Simulation summary

Within HSE06 with spin–orbit coupling, the InP–In<sub>0.3125</sub>Al<sub>0.5</sub>Ga<sub>0.1875</sub>As heterointerface grown on In<sub>0.5625</sub>Al<sub>0.4375</sub>As(001) is found to have an electron barrier from the first layer into the second of 0.260 eV, a hole barrier from the first layer into the second of -0.254 eV, a theoretical first layer's gap of 1.35 eV and a theoretical second layer's gap of 1.36 eV.
Within HSE06 with spin–orbit coupling, the In<sub>0.3125</sub>Ga<sub>0.6875</sub>As–Al<sub>0.875</sub>Ga<sub>0.125</sub>As<sub>0.9375</sub>Sb<sub>0.0625</sub> heterointerface grown on GaAs(001) is found to have an electron barrier from the first layer into the second of 0.434 eV, a hole barrier from the first layer into the second of 0.464 eV, a theoretical first layer's gap of 0.878 eV and a theoretical second layer's gap of 1.78 eV.
the InP–In<sub>0.625</sub>Ga<sub>0.375</sub>P heterointerface grown on In<sub>0.625</sub>Ga<sub>0.375</sub>P(110) was studied in HSE06 with spin–orbit coupling, where its electron barrier from the first layer into the second equals 0.119 eV, its hole barrier from the first layer into the second equals 0.188 eV, its theoretical first layer's gap equals 1.41 eV and its theoretical second layer's gap equals 1.72 eV.
the ZnTe–CdS heterointerface grown on ZnTe(001) was studied in HSE06 with spin–orbit coupling, where its electron barrier from the first layer into the second equals -1.22 eV, its hole barrier from the first layer into the second equals 1.14 eV, its theoretical first layer's gap equals 1.99 eV and its theoretical second layer's gap equals 1.91 eV.
Si/Si0.40625Ge0.59375 on Si(110) was studied in HSE06 with spin–orbit coupling, where its electron barrier from the first layer into the second equals 0.136 eV, its hole barrier from the first layer into the second equals -0.643 eV, its theoretical first layer's gap equals 1.12 eV and its theoretical second layer's gap equals 0.616 eV.
Within HSE06 with spin–orbit coupling, the In<sub>0.5625</sub>Al<sub>0.1875</sub>Ga<sub>0.25</sub>As–In<sub>0.5625</sub>Al<sub>0.4375</sub>As heterointerface grown on InP(001) is found to have an electron barrier from the first layer into the second of 0.285 eV, a hole barrier from the first layer into the second of 0.126 eV, a theoretical first layer's gap of 0.882 eV and a theoretical second layer's gap of 1.29 eV.
Within HSE06 with spin–orbit coupling, the In<sub>0.0625</sub>Al<sub>0.9375</sub>As<sub>0.0625</sub>P<sub>0.9375</sub>–In<sub>0.3125</sub>Al<sub>0.6875</sub>As<sub>0.0625</sub>P<sub>0.9375</sub> heterointerface grown on In<sub>0.0625</sub>Al<sub>0.9375</sub>P(001) is found to have an electron barrier from the first layer into the second of 0.0804 eV, a hole barrier from the first layer into the second of -0.259 eV, a theoretical first layer's gap of 2.20 eV and a theoretical second layer's gap of 2.02 eV.
Within HSE06 with spin–orbit coupling, the MgS–MgSe heterointerface grown on MgS<sub>0.5</sub>Se<sub>0.5</sub>(110) is found to have an electron barrier from the first layer into the second of 0.0179 eV, a hole barrier from the first layer into the second of -0.731 eV, a theoretical first layer's gap of 4.21 eV and a theoretical second layer's gap of 3.50 eV.